Computed values

Q: What does B2GP-PLYP-D3(BJ)//ωB97X-D3(BJ) give for the gas-phase dissociative ionization e⁻ + Ca(allyl)2 → Ca(allyl) + allyl⁺ + 2 e⁻ (remark: not checked against measurements)?
A: The thermochemical threshold energy at 0 K is 10.48 eV.

Q: What does PBE0-D3(BJ)//ωB97X-D3(BJ) give for the gas-phase ion-pair formation e⁻ + Mo(NtBu)(OH) → Mo(OH)⁻ + NtBu⁺ (rearranged) + e⁻ (remark: not checked against measurements)?
A: The thermochemical threshold energy at 0 K is 10.12 eV.

Task: estimate the B2GP-PLYP-D3(BJ)//ωB97X-D3(BJ) result for the gas-phase dissociative electron attachment e⁻ + WMe → W + CH3⁻ (remark: not checked against measurements; a ground state's spin is unsure).
Answer: thermochemical threshold energy at 0 K 2.80 eV

Q: What does ωB97M-V//ωB97X-D3(BJ) give for the gas-phase dissociative ionization e⁻ + TiCl(NMe2)2 → Ti(NMe2)2 + Cl⁺ + 2 e⁻ (remark: not checked against measurements)?
A: The thermochemical threshold energy at 0 K is 18.13 eV.

Task: estimate the CCSD(T)//ωB97X-D3(BJ) result for the gas-phase dissociative electron attachment e⁻ + SiH2(SMe2) → SiH2⁻ + Me2S (remark: not checked against measurements).
Answer: thermochemical threshold energy at 0 K 0.01 eV

Q: What does CCSD(T)//ωB97X-D3(BJ) give for TiCl⁻ formation by electron attachment to gas-phase TiHCl with loss of a neutral hydrogen atom (remark: not checked against measurements)?
A: The thermochemical threshold energy at 0 K is 1.60 eV.

Q: What does r2SCAN-D4//ωB97X-D3(BJ) give for the reaction RuF3(OH)(g) + e⁻ → RuF3(g) + OH⁺(g) + 2e⁻ (remark: not checked against measurements; a ground state's spin is unsure)?
A: The thermochemical threshold energy at 0 K is 16.12 eV.

Task: estimate the CCSD(T)//ωB97X-D3(BJ) result for the gas-phase dissociative electron attachment e⁻ + Pd(allyl) → Pd⁻ + allyl (remark: not checked against measurements).
Answer: thermochemical threshold energy at 0 K 1.22 eV

Task: estimate the ωB97M-V//ωB97X-D3(BJ) result for the gas-phase dissociative ionization e⁻ + AsH2(tBu) → AsH2 + tBu⁺ + 2 e⁻ (remark: not checked against measurements).
Answer: thermochemical threshold energy at 0 K 8.99 eV

Q: What does r2SCAN-D4//ωB97X-D3(BJ) give for the electron-induced heterolysis Co(O2CH)2 → Co(O2CH)⁺ + O2CH⁻ in the gas phase (remark: not checked against measurements)?
A: The thermochemical threshold energy at 0 K is 9.02 eV.

Q: What does PBE0-D3(BJ)//ωB97X-D3(BJ) give for the gas-phase dissociative electron attachment e⁻ + AsH(iPr) → As(iPr) + H⁻ (remark: not checked against measurements)?
A: The thermochemical threshold energy at 0 K is 2.27 eV.

Q: What does r2SCAN-D4//ωB97X-D3(BJ) give for the gas-phase dissociative electron attachment e⁻ + In(vinyl)3 → In(vinyl)2⁻ + C2H3 (remark: not checked against measurements)?
A: The thermochemical threshold energy at 0 K is 1.29 eV.

Q: What does ωB97M-V//ωB97X-D3(BJ) give for the gas-phase dissociative electron attachment e⁻ + HtBu-amd → tBu-amd⁻ + H (parent molecule: N,N'-di-tert-butylacetamidine) (remark: not checked against measurements)?
A: The thermochemical threshold energy at 0 K is 2.21 eV.

Q: What does CCSD(T)//ωB97X-D3(BJ) give for the gas-phase dissociative electron attachment e⁻ + Zn(OSiMe3) → Zn + OSiMe3⁻ (remark: not checked against measurements)?
A: The thermochemical threshold energy at 0 K is -0.83 eV.

Q: What does ωB97M-V//ωB97X-D3(BJ) give for the formation of the BH(AsH3)⁺/H⁻ ion pair (cation rearranged) in electron collisions with free BH2(AsH3) molecules (remark: not checked against measurements; the neutral has a lower form)?
A: The thermochemical threshold energy at 0 K is 9.65 eV.

Q: What does CCSD(T)//ωB97X-D3(BJ) give for the gas-phase dissociative ionization e⁻ + Se(SiMe3)F → Se(SiMe3) + F⁺ + 2 e⁻ (remark: not checked against measurements)?
A: The thermochemical threshold energy at 0 K is 20.65 eV.